DFT results

* amorphous indium-zinc oxide (1:1 In:Zn), Zn atom (bonded to 4 O; 3.85 Å from the defect) at an O vacancy with one H 2.3 Å away (charge -1; as H on metal; the missing O was bonded to 1 In and 3 Zn; the metals nearest to the vacant site are In at 1.5 Å, Zn at 1.7 Å, Zn at 1.9 Å, Zn at 2.4 Å and Zn at 3.4 Å): LAK on r2SCAN geometries (remark: such values missed their lab check; a learned potential made the glass; it may ionize in a larger cell; metals trap two of the electrons, and in HSE06 such forms are almost never as stable as charge +1) quadrupole coupling C_Q of ⁶⁷Zn -19.6 MHz
* a-InGaZnO4 (cooling rate 270 K/ps), Zn atom (bonded to 4 O; 3.34 Å from the defect) at interstitial H (charge -1; as a hydroxyl; nearest metals In at 2.4 Å, In at 2.6 Å, Zn at 2.6 Å, Zn at 2.8 Å and Ga at 2.9 Å): HSE06 on r2SCAN geometries (remark: such values missed their lab check; a learned potential made the glass; it may ionize in a larger cell; metals trap two of the electrons, and in HSE06 such forms are almost never as stable as charge +1; includes a lasting rearrangement of the glass) quadrupole coupling C_Q of ⁶⁷Zn -24.9 MHz
* amorphous indium-zinc oxide (1:2 In:Zn), Zn atom (bonded to 4 O at 1.95 to 2.01 Å), pristine, quenched model 5: LAK on r2SCAN geometries (remark: such values missed their lab check; a learned potential made the glass) quadrupole coupling C_Q of ⁶⁷Zn 7.3 MHz
* In-Ga-Zn oxide (amorphous, 3:1:1 metal atomic ratio), Zn atom (bonded to 5 O; 2.32 Å from the defect) at interstitial H (charge -1; as a hydroxyl; nearest metals Zn at 2.3 Å, In at 2.4 Å, In at 2.5 Å, In at 3.0 Å and In at 3.2 Å): DFT-r2SCAN (remark: such values missed their lab check; a learned potential made the glass; it may ionize in a larger cell; metals trap two of the electrons, and in HSE06 such forms are almost never as stable as charge +1; the sign means little, as η is near 1) quadrupole coupling C_Q of ⁶⁷Zn 16.7 MHz, field-gradient asymmetry η 0.96
* amorphous In-Zn oxide (In:Zn = 1:3), Zn atom (bonded to 4 O; 2.63 Å from the defect) at two interstitial H from a split H2 (charge 0; as one H on metal and a hydroxyl; the metals nearest to either H are Zn at 1.6 Å, Zn at 2.3 Å, Zn at 2.4 Å, Zn at 2.4 Å and Zn at 2.6 Å): HSE06 on r2SCAN geometries (remark: such values missed their lab check; a learned potential made the glass) quadrupole coupling C_Q of ⁶⁷Zn -14.7 MHz
* In-Ga-Zn oxide (amorphous, 2:1:3 metal atomic ratio), Zn atom (bonded to 4 O; 2.14 Å from the defect) at an O vacancy (charge +2; the missing O was bonded to 3 In and 1 Zn; nearest metals Zn at 2.1 Å, In at 2.2 Å, In at 2.4 Å, In at 2.6 Å and In at 3.5 Å): HSE06 on r2SCAN geometries (remark: such values missed their lab check; a learned potential made the glass; includes a lasting rearrangement of the glass) quadrupole coupling C_Q of ⁶⁷Zn 27.1 MHz
* amorphous indium-zinc oxide (2:1 In:Zn), Zn atom (bonded to 4 O; 3.29 Å from the defect) at interstitial H (charge +1; as a hydroxyl; nearest metals In at 2.6 Å, In at 2.7 Å, In at 3.0 Å, In at 3.1 Å and In at 3.1 Å): LAK on r2SCAN geometries (remark: such values missed their lab check; a learned potential made the glass; includes a lasting rearrangement of the glass) quadrupole coupling C_Q of ⁶⁷Zn -32.3 MHz
* amorphous indium-zinc oxide (1:5 In:Zn), Zn atom (bonded to 4 O at 1.99 to 2.11 Å), pristine, quenched model 5: r2SCAN with semicore states (remark: such values missed their lab check; a learned potential made the glass) quadrupole coupling C_Q of ⁶⁷Zn 36.5 MHz
* amorphous gallium-zinc oxide (1:2 Ga:Zn), Zn atom (bonded to 4 O at 1.89 to 2.02 Å) (the higher in coupling of 2 such), pristine, quenched model 7: r2SCAN with semicore states (remark: such values missed their lab check; a learned potential made the glass) quadrupole coupling C_Q of ⁶⁷Zn 26.3 MHz
* amorphous gallium-zinc oxide (1:5 Ga:Zn), Zn atom (bonded to 4 O; 2.97 Å from the defect) at interstitial H (charge -1; as a hydroxyl; nearest metals Zn at 2.3 Å, Zn at 2.3 Å, Ga at 2.4 Å, Zn at 2.4 Å and Zn at 2.6 Å): LAK on r2SCAN geometries (remark: such values missed their lab check; a learned potential made the glass; it may ionize in a larger cell; metals trap two of the electrons, and in HSE06 such forms are almost never as stable as charge +1) quadrupole coupling C_Q of ⁶⁷Zn -18.6 MHz
* amorphous In-Ga-Zn oxide (In:Ga:Zn = 1:2:1), Zn atom (bonded to 4 O at 1.94 to 2.02 Å), defect-free, quenched sample 8: r2SCAN with semicore states (remark: such values missed their lab check; a learned potential made the glass) quadrupole coupling C_Q of ⁶⁷Zn 16.5 MHz
* amorphous indium-zinc oxide (5:1 In:Zn), Zn atom (bonded to 5 O; 3.97 Å from the defect) at interstitial H (charge +1; as a hydroxyl; nearest metals Zn at 2.3 Å, Zn at 2.3 Å, In at 2.5 Å, In at 2.6 Å and In at 2.7 Å): HSE06 on r2SCAN geometries (remark: such values missed their lab check; a learned potential made the glass) quadrupole coupling C_Q of ⁶⁷Zn -21.4 MHz
* In-Ga-Zn oxide (amorphous, 3:1:2 metal atomic ratio), Zn atom (bonded to 5 O; 3.51 Å from the defect) at an O vacancy with one H 2.8 Å away (charge -1; as H on metal; the missing O was bonded to 1 In, 1 Ga and 2 Zn; the metals nearest to the vacant site are Ga at 1.5 Å, In at 1.8 Å, Zn at 2.7 Å, Zn at 2.9 Å and Zn at 3.0 Å): HSE06 on r2SCAN geometries (remark: such values missed their lab check; a learned potential made the glass; it may ionize in a larger cell; metals trap two of the electrons, and in HSE06 such forms are almost never as stable as charge +1) quadrupole coupling C_Q of ⁶⁷Zn -20.6 MHz
* amorphous gallium-zinc oxide (1:1 Ga:Zn), Zn atom (bonded to 4 O at 1.94 to 2.17 Å), pristine, quenched model 8: LAK on r2SCAN geometries (remark: such values missed their lab check; a learned potential made the glass) quadrupole coupling C_Q of ⁶⁷Zn 22.5 MHz
* amorphous In-Ga-Zn oxide (In:Ga:Zn = 10:1:1), Zn atom (bonded to 5 O; to 4 O without the defect; 3.98 Å from the defect) at interstitial H (charge -1; as H on metal; nearest metals In at 1.9 Å, In at 2.1 Å, Ga at 2.3 Å, Ga at 2.6 Å and In at 2.8 Å): DFT-r2SCAN (remark: such values missed their lab check; a learned potential made the glass; usually not the lowest form at this charge) quadrupole coupling C_Q of ⁶⁷Zn 23.2 MHz, field-gradient asymmetry η 0.58
* amorphous In-Ga-Zn oxide (In:Ga:Zn = 1:3:6), Zn atom (bonded to 4 O; 3.49 Å from the defect) at an O vacancy (charge +2; the missing O was bonded to 2 Ga and 1 Zn; nearest metals Ga at 2.0 Å, Zn at 2.5 Å, Zn at 3.1 Å, Ga at 3.2 Å and Zn at 3.4 Å): LAK on r2SCAN geometries (remark: such values missed their lab check; a learned potential made the glass; includes a lasting rearrangement of the glass) quadrupole coupling C_Q of ⁶⁷Zn 15.2 MHz